DFT results

Within HSE06 on r2SCAN geometries, a Zn atom (bonded to 3 O at 1.88 to 1.94 Å) in a-InGaZnO4 (cooling rate 270 K/ps) (pristine, quenched model 6) (remark: such values missed their lab check; a learned potential made the glass) is found to have an electric quadrupole interaction constant C_Q(⁶⁷Zn) of 49.3 MHz.